First-principles data

r²SCAN gives a (010)-oriented surface of W2Mo2Co (Cm) (4.7 Å film) a magnetization M of 0.4 μB per atom.

HISS predicts that Ti5Zn4Al (P4/mmm) has a magnetization M of 0.5 μB per atom.

BEEF-vdW predicts that MoCo8 (I4/mmm) (remark: doubtful) has a magnetization M of 1.0 μB per atom.

r²SCAN predicts that a (11-20)-oriented surface of YFeGe2 (R-3m) (4.0 Å film) (remark: not the ground state) has a magnetization M of 0.7 μB per atom.

r²SCAN gives a (110)-oriented surface of CrMn2Ga (P4/mmm) (6.0 Å film) (remark: doubtful) a magnetization M of 2.4 μB per atom.

r²SCAN gives the (010) surface of SrCuCo2F8 (Cmmm) (3.6 Å film) (remark: doubtful) a magnetization M of 0.6 μB per atom.

PBEsol+SOC gives CoNi2Cu (I4/mmm) a magnetization M of 0.7 μB per atom.

HSE predicts that a (010)-oriented surface of Fe2Hf3Si4 (C2/m) (5.8 Å film) has a magnetization M of 0.6 μB per atom.

GGA-PBEsol predicts that a (10-11)-oriented surface of ZrMn6Ge6 (P6/mmm) (11.5 Å film) has a magnetization M of 0.9 μB per atom.

LDA gives Ti3Cu4Al2 (P-3m1) a magnetization M of 0.1 μB per atom.

LDA predicts that a (110)-oriented surface of Heusler TiCo2Al (Fm-3m) (4.1 Å film) has a magnetization M of 0.0 μB per atom.

r²SCAN gives a (100)-oriented surface of K2CuVSe4 (Fddd) (5.5 Å film) a magnetization M of 0.1 μB per atom.

HSE12s predicts that Hf4Zr4Ir4Co3Ni (P-43m) (remark: not the ground state) has a magnetization M of 0.4 μB per atom.

optPBE-vdW gives a (10-11)-oriented film of BaFe2H6 (about 9 Å thick (on the ordered crystal's own axes)) a magnetization M of 0.5 μB per atom.

optPBE-vdW gives a (001)-oriented surface of PdNi4Cu4 (I4/mmm) (5.3 Å film) a magnetization M of 0.2 μB per atom.

HSE12s gives YZrCo2 (P4/mmm) a magnetization M of 0.4 μB per atom.

SCAN gives Sr2SnRuO6 (C2/m) (remark: doubtful: the run may have ended in a false, metastable or unconverged electronic or spin state) a magnetization M of 0.0 μB per atom.

LDA predicts that Mn2Fe3Ge3 (R-3m) has a magnetization M of 0.3 μB per atom.

GGA-PBEsol gives the (100) surface of CaMnIrGe2 (I-4m2) (6.0 Å film) a magnetization M of 0.6 μB per atom.

BEEF-vdW gives V5Mn6Ge (Cmmm) (remark: doubtful: the result may owe much to the strain of another method's geometry) a magnetization M of 0.1 μB per atom.

GGA-PBEsol gives a (101)-oriented film of BaCo2N2 (about 8 Å thick (on the ordered crystal's own axes), with Zn for the outermost Co) a magnetization M of 0.0 μB per atom.

HSE gives a (100)-oriented surface of FeCo3Pd3 (Imm2) (4.0 Å film) a magnetization M of 1.5 μB per atom.

mBEEF gives a (110)-oriented surface of Hf4CoAg (P4/mmm) (4.5 Å film) a magnetization M of 0.0 μB per atom.

r²SCAN predicts that a (100)-oriented surface of MoRh2Co (I4/mmm) (5.6 Å film) has a magnetization M of 0.6 μB per atom.

HSE gives a (100)-oriented surface of MnAu2Sn6 (Immm) (9.0 Å film) a magnetization M of 0.4 μB per atom.

optB88-vdW gives the (101) surface of PdCo2Ge2 (P4/mbm) (8.8 Å film) a magnetization M of 0.1 μB per atom.

HISS gives FeCo4Ge (C2/m) a magnetization M of 1.7 μB per atom.

vdW-DF-cx predicts that the (11-20) surface of Co2NiCu3 (P3m1) (6.2 Å film) has a magnetization M of 0.7 μB per atom.

PBEsol+SOC predicts that a (100)-oriented surface of NpPd2Ge2 (I4/mmm) (4.1 Å film) has a magnetization M of 0.8 μB per atom.

WC predicts that the (11-20) surface of MgSnCoF6 (P312) (10.6 Å film) has a magnetization M of 0.3 μB per atom.

WC predicts that a (110)-oriented surface of RuCo4Ni (Amm2) (4.3 Å film) has a magnetization M of 1.5 μB per atom.

r²SCAN gives Ca2CoCuO4 (Cmmm) (remark: doubtful) a magnetization M of 0.3 μB per atom.